Computed values

Formula, Space group, Theory, Result
indium aluminum iodide (In2AlI5), C2/m, r2SCAN, theoretical density 4.12 g cm⁻³; E_hull (compound itself excluded from the hull) 32 meV atom⁻¹; E_coh per atom 2.49 eV/atom
copper nickel scandium telluride (CuNi2ScTe8), P-3m1, r2SCAN+rVV10, theoretical density 7.08 g cm⁻³; E_hull (compound itself excluded from the hull) 41 meV atom⁻¹; E_coh per atom 3.58 eV/atom; density of states at the Fermi level 0.47 per eV per atom